Ag2BiGeO5 in No. 14 | r2SCAN+rVV10 | formation energy -1.01 eV/atom
Rb3Li4TlCo6W4O22 in No. 1 | r2SCAN+U | formation energy -1.90 eV/atom
Sr2YbRuO6 in P21/c | r2SCAN meta-GGA | formation energy -2.64 eV/atom
Re2RuP3 (rhenium ruthenium phosphide) in No. 62 | r2SCAN+rVV10 | formation energy -0.43 eV/atom
Y2C3Sb in No. 2 | r2SCAN+rVV10 | formation energy -0.60 eV/atom
Ta2As3 (tantalum arsenide) in No. 12 | r2SCAN meta-GGA | formation energy -0.52 eV/atom
MgHfF6 (magnesium hafnium fluoride) in No. 225 | r2SCAN meta-GGA | formation energy -4.00 eV/atom
CuHgPCl in No. 12 | r2SCAN+rVV10 | formation energy -0.35 eV/atom
FeGe4As in No. 156 | r2SCAN meta-GGA | formation energy 0.14 eV/atom
WGe2 (tungsten germanide) in No. 139 | r2SCAN meta-GGA | formation energy 0.13 eV/atom
SrVO3F in No. 62 | r2SCAN meta-GGA | formation energy -3.08 eV/atom
In4AlN5 in P21 | r2SCAN meta-GGA | formation energy -0.39 eV/atom